Calculated properties

Compound & Space group & Case & Method & Remark & ²⁹Si Fermi contact term [MHz] & Axial spin-dipolar term b of the ²⁹Si A-tensor (A∥ = a_iso + 2b) [MHz] \\
\hline
diamond cubic Si & Fd-3m & interstitial Au, charge 0, spin 1/2, about Td symmetry, nucleus: Si with 4 Si at 2.36 Å, 4.7 Å from the atom with the most spin, mean of 4 alike & hybrid DFT (HSE06) & this charge is never the stable one; probably depends on the cell's size; the isotropic part lacks core polarization & -20.3 & -0.30 \\
3C-SiC & F-43m & N on C's site next to a vacancy of Si, 3C polytype, charge 0, spin 3/2, about C3v symmetry, nucleus: Si with 4 C at 1.88 to 1.89 Å, 4.6 Å from the atom with the most spin, mean of 3 alike & r2SCAN on HSE06 geometries & a state with opposed spins is lower; not HSE06's ground state; the isotropic part lacks core polarization & -2.32 & -0.49 \\